First-principles data

compound & space group & system & functional & remark & result \\
\hline
YSi2 & P6/mmm & +2.4% uniaxial strain along [1-100] & SCAN+rVV10 & doubtful & energy relative to the unstrained structure -7.265 meV atom⁻¹ \\
AgCuAl2 & P63mc & on the lattice of IrCuAl2 & LDA (VWN) & - & DOS near E_F (about ±0.2 eV) 0.231 states/eV per atom \\